Computed values

Task: estimate the r2SCAN+rVV10 result for Te2Se [P-3m1, trigonal].
Answer: volume per atom 28.3 Å³ per atom

Q: What does PBEsol give for PdPt3Bi4 [P-3m1, trigonal]?
A: The modulus of elasticity in shear is 31 GPa and the elastic modulus is 86 GPa.

Task: estimate the r²SCAN result for the (10-12) surface of Mn3CoAs4 [P-3m1].
Answer: work function Φ 4.40 eV

Task: estimate the r2SCANh result for LiAcMg7Zn15N16 [P3m1, trigonal].
Answer: ΔEf -0.36 eV per atom

Q: What does r²SCAN give for Ba2HgTeO6 [C2/m, monoclinic]?
A: The volume per atom is 15.4 Å³ per atom.

Task: estimate the r2SCAN+rVV10 result for the (10-3) surface of ZnBe4Se5 [P21].
Answer: surface energy σ 0.61 J m⁻²

Q: What does r²SCAN give for Bi3RhNb11WO36 [P1, triclinic]?
A: The ΔEf is -2.52 eV per atom.

Task: estimate the r2SCAN+rVV10, against HSE06's band edges result for H_i in In7AsP6 [R3, rhombohedral].
Answer: deepest defect level measured from the nearest band edge 0.13 eV, defect donor level below the conduction band edge 0.13 eV, acceptor ionization energy ΔEA from the valence band edge 1.13 eV and E_f(H_i⁺, EF = E_VBM) 0.92 eV

Task: estimate the r²SCAN result for Sr4AgTa3O12 (010) [P2_1/c, monoclinic].
Answer: IP 2.65 eV

Q: What does r²SCAN give for Na3Bi(BO3)2 [P2_1/c, monoclinic]?
A: The volumetric mass density is 4.54 g/cm^3, the decomposition energy (negative if stable) is 12 meV/atom and the cohesive energy is 5.03 eV per atom.

Task: estimate the r²SCAN result for Ba3SrCa2Mo2O12 (110) [P-4m2, tetragonal].
Answer: surface energy σ 0.97 J m⁻²

Task: estimate the r²SCAN result for PrNiGe3 (111) [Cmmm, orthorhombic] (no spin).
Answer: surface energy σ 1.15 J m⁻²

Q: What does r²SCAN give for LiHgAl3Si3O12 [P-1, triclinic]?
A: The bulk modulus is 63 GPa.

Task: estimate the r2SCAN+rVV10 result for PbCd2S3 [P-3m1, trigonal].
Answer: ΔEf -0.71 eV per atom

Q: What does r2SCAN+U give for MnTiO4 [P-42_1m, tetragonal]?
A: The volumetric mass density is 4.68 g/cm^3 and the decomposition energy (negative if stable) is 22 meV/atom.

Task: estimate the r2SCAN+rVV10 (on a learned potential's structures, which DFT didn't relax again where its forces were small, with any size correction from that potential's own relaxations) result for CaSn2O3 [Pnma, orthorhombic] (remark: here with no correction for the supercell's size).
Answer: activation energy for oxygen migration by the vacancy mechanism along the most favourable path 0.61 eV

Q: What does r2SCAN+U give for NaCa3CeV3O13 [P-1, triclinic]?
A: The volume per atom is 13.4 Å³ per atom.

Task: estimate the r²SCAN result for CsGdRu4Si4 [P4/mmm].
Answer: bulk modulus 65 GPa

Q: What does r2SCAN+U give for LiGdMg2Mo6O16 [P3m1, trigonal]?
A: The maximum local moment m_max is 6.85 μ_B, the Js is 0.00 T and the E(lowest non-FM order) − E(FM) is -14 meV per magnetic atom.

Task: estimate the r2SCAN+rVV10 result for Mn3SnBi [Pnma, orthorhombic].
Answer: net magnetic moment μ 0.00 μB/atom

Q: What does HSE06 give for SrLaMnAlO6 [P4/nmm, tetragonal]?
A: The theoretical smallest direct gap is 3.27 eV.

Q: What does r²SCAN give for HfTiN2 [P63/mmc]?
A: The volumetric mass density is 9.92 g/cm^3, the decomposition energy (negative if stable) is 106 meV/atom, the cohesive energy is 6.98 eV per atom and the DOS at EF is 0.27 per eV per atom.

Q: What does DD-r2SCANH with spin-orbit coupling give for Ca2ZrO4 [Pbam]?
A: The DD-r²SCANH Eg(min. direct) − Eg(fundamental) is 0.00 eV.

Task: estimate the r²SCAN result for NASICON-type MgTi4(PO4)6 (01-12) (remark: may be polar).
Answer: surface energy σ 0.99 J m⁻²